Calculated properties

Compound & Symmetry & Case & Theory & Remark & Result \\
\hline
tetragonal Co2 Ga1 Hf2 In1 Ir2 & #115 & +1% biaxial strain in the (001) plane & PBEsol & - & density of states within about 0.2 eV of the Fermi level 0.589 states/eV per atom; energy relative to the unstrained cell 3.203 meV/atom; mean in-plane stress, positive in tension 3.477 GPa \\
monoclinic Hf1 Se1 Sn1 Te3 & #6 & - & rVV10 & - & density of states within about 0.2 eV of the Fermi level 0.380 states/eV per atom; shear modulus (Hill average) 11.02 GPa; Young's modulus (Hill average) 28.96 GPa; Poisson's ratio (Hill average) 0.314 \\
hexagonal Ni6 Sc1 Zn1 & #187 & - & OFR2 & - & density of states within about 0.2 eV of the Fermi level 0.903 states/eV per atom; spin polarisation near the Fermi level -59.52 %; largest spin moment on one atom 0.308 μB \\
monoclinic Fe2 Os1 P4 Ru1 & #6 & - & HSE06 & - & density of states within about 0.2 eV of the Fermi level 0.131 states/eV per atom; spin polarisation near the Fermi level -29.88 %; largest spin moment on one atom 1.167 μB \\
orthorhombic Al2 Y1 Zn3 & #65 & on the lattice of YCu3Al2 & BLYP & - & density of states within about 0.2 eV of the Fermi level 0.405 states/eV per atom \\
tetragonal Bi3 Cs1 Zn4 & #123 & - & PBEsol & doubtful & density of states within about 0.2 eV of the Fermi level 0.126 states/eV per atom \\
orthorhombic Au4 In1 Sb3 & #65 & +0.75% biaxial strain in the (010) plane & r2SCAN & - & density of states within about 0.2 eV of the Fermi level 0.443 states/eV per atom; energy relative to the unstrained cell 1.511 meV/atom; mean in-plane stress, positive in tension 1.353 GPa \\
orthorhombic Cu1 Pd1 Rh1 Zr1 & #47 & - & WC & - & density of states within about 0.2 eV of the Fermi level 0.211 states/eV per atom; mean Fermi velocity 3.950 10⁵ m/s \\
VNi4Si5 & P3m1 & - & HSE06 & - & density of states within about 0.2 eV of the Fermi level 0.329 states/eV per atom \\
cubic Ge1 Ru3 & #221 & - & MS-B86bl & - & density of states within about 0.2 eV of the Fermi level 1.308 states/eV per atom; mean Fermi velocity 2.761 10⁵ m/s; spin polarisation near the Fermi level -3.16 %; largest spin moment on one atom 0.613 μB \\
tetragonal Fe5 Ga4 Mn1 & #123 & +3.38% shear strain between [100] and [001] & LDA & - & density of states within about 0.2 eV of the Fermi level 1.221 states/eV per atom; spin polarisation near the Fermi level -17.08 %; largest spin moment on one atom 1.886 μB \\
tetragonal Al1 Sn1 Ta4 & #97 & - & HSE06 & - & density of states within about 0.2 eV of the Fermi level 0.488 states/eV per atom; shear modulus (Hill average) 85.38 GPa; Young's modulus (Hill average) 222.7 GPa; elastic constant C11 263.9 GPa; elastic constant C12 189.8 GPa; elastic constant C13 123.2 GPa \\
tetragonal Ga1 Sr1 Zn3 & #107 & +1.5% biaxial strain in the (110) plane, other dimensions held & WC & - & density of states within about 0.2 eV of the Fermi level 0.439 states/eV per atom; energy relative to the unstrained cell 4.489 meV/atom; mean in-plane stress, positive in tension 2.348 GPa \\
CrB-type scandium monosilicide & #63 & +3% biaxial strain in the (100) plane, other dimensions held & PBEsol & - & density of states within about 0.2 eV of the Fermi level 0.578 states/eV per atom; mean Fermi velocity 4.006 10⁵ m/s; energy relative to the unstrained cell 24.93 meV/atom; mean in-plane stress, positive in tension 6.928 GPa \\
Ti2SnSe6 & P-31m & +1.2% shear strain between [11-20] and [1-100] & LDA & - & density of states within about 0.2 eV of the Fermi level 0.383 states/eV per atom \\
tetragonal Fe2 Ni2 Pt5 Si1 & #123 & - & LDA & - & density of states within about 0.2 eV of the Fermi level 1.135 states/eV per atom; spin polarisation near the Fermi level -35.79 %; largest spin moment on one atom 2.686 μB \\
GeSeTe & - & sheet, +0.5% biaxial strain in its plane & HSE06 & - & density of states within about 0.2 eV of the Fermi level 0.319 states/eV per atom; energy relative to the unstrained cell 0.003 meV/atom; mean in-plane stress, positive in tension 0.129 N/m \\
BaZrN2 & R-3m & - & LDA & doubtful: the average over energy may be far from the value at the Fermi level itself, and can even change the other way & density of states within about 0.2 eV of the Fermi level 0.175 states/eV per atom \\
tetragonal Al3 Cu1 Mo2 & #123 & on the lattice of Ti3Mo2Cu & rev-vdW-DF2 & - & density of states within about 0.2 eV of the Fermi level 0.872 states/eV per atom \\
B20 chromium monogermanide & #198 & - & WC & - & density of states within about 0.2 eV of the Fermi level 0.962 states/eV per atom; spin polarisation near the Fermi level 29.82 %; largest spin moment on one atom 0.725 μB \\
tetragonal In4 Sc5 Tl1 & #123 & - & r2SCAN & - & density of states within about 0.2 eV of the Fermi level 0.844 states/eV per atom \\
monoclinic Ag1 Ca2 Cu1 La2 Pd2 & #8 & at 0.5 GPa & HSE06 & - & density of states within about 0.2 eV of the Fermi level 0.562 states/eV per atom \\
Ta8W & I4/mmm & +3.6% shear strain between [100] and [001] & PBEsol & - & density of states within about 0.2 eV of the Fermi level 1.193 states/eV per atom; energy relative to the unstrained cell 5.803 meV/atom; shear stress 2.864 GPa \\
orthorhombic Co5 Ir1 Mo2 & #38 & - & MS-PBEl & - & density of states within about 0.2 eV of the Fermi level 0.601 states/eV per atom; spin polarisation near the Fermi level 20.46 %; largest spin moment on one atom 1.082 μB \\